Computed values

Compound & Case & Method & Remark & Shortest cell edge in the pseudocubic setting [Å] & b_pc (a_pc ≤ b_pc ≤ c_pc) [Å] & Largest of the three pseudocubic cell lengths [Å] \\
\hline
Pca2₁ HfO2 with 6.25% Gd on cation sites, compensated by vacancies on 1.56% of O sites & clamped to the polar phase's (001) plane at +2% biaxial strain, in its own lowest orientation, one quasi-random Hf30Gd2O63 cell & r2SCAN meta-GGA & not checked against measurements & 4.999 & 5.150 & 5.372 \\
monoclinic (P21/c) Hf0.5Zr0.5O2 with Ge on 3.12% of the cation sites and Ce on 3.12% of the cation sites & stress-free, one quasi-random Hf15Zr15GeCeO64 cell & HSE06 hybrid DFT & not checked against measurements & 5.142 & 5.167 & 5.344 \\
m-phase HfO2 (P21/c) containing silicon at 3.12% and cerium at 3.12% of all cations & stress-free, one quasi-random Hf30SiCeO64 cell & GGA-PBEsol & not checked against measurements & 5.101 & 5.153 & 5.308 \\
non-polar Pbcn phase of HfO2 with 3.12% of the cations replaced by Al and 3.12% by P & stress-free, one quasi-random Hf30AlPO64 cell & r2SCAN+rVV10 & not checked against measurements & 4.876 & 5.146 & 5.638 \\
polar orthorhombic (Pca21) HfO2 with Sn on 6.25% of the cation sites & clamped to the polar phase's (001) plane at +2% biaxial strain, in its own lowest orientation, one quasi-random Hf30Sn2O64 cell & DFT-LDA & not checked against measurements & 4.916 & 5.077 & 5.290 \\
monoclinic (P21/c) Hf0.25Zr0.75O2 with Ti on 6.25% of the cation sites & stress-free, one quasi-random Zr23Hf7Ti2O64 cell & r2SCAN meta-GGA & not checked against measurements & 5.125 & 5.194 & 5.314 \\
antipolar Pbca phase of Hf0.5Zr0.5O2 with Y and Ta substituted on 6.25% and 6.25% of the cation sites, respectively & clamped to the polar phase's (001) plane at -2% biaxial strain, in its own lowest orientation, one quasi-random Hf14Zr14Y2Ta2O64 cell & r2SCAN meta-GGA & not checked against measurements & 4.960 & 5.167 & 5.259 \\
Sn:Hf0.5Zr0.5O2 in the antipolar Pbca phase, 6.25 cation% Sn & clamped to the polar phase's (111) plane at +2% biaxial strain, in its own lowest orientation, one quasi-random Hf15Zr15Sn2O64 cell & DFT-LDA & not checked against measurements & 5.022 & 5.054 & 5.237 \\
ZrO2, polar orthorhombic phase (Pca21) & clamped to the polar phase's (011) plane at -3% biaxial strain, in its own lowest orientation & GGA-PBEsol & not checked against measurements & 5.063 & 5.067 & 5.099 \\
polar orthorhombic (Pca21) HfO2 with Al on 6.25% of the cation sites and Ta on 6.25% of the cation sites & clamped to the polar phase's (001) plane at -2% biaxial strain, in its own lowest orientation, one quasi-random Hf28Al2Ta2O64 cell & DFT-LDA & not checked against measurements & 4.842 & 5.075 & 5.190 \\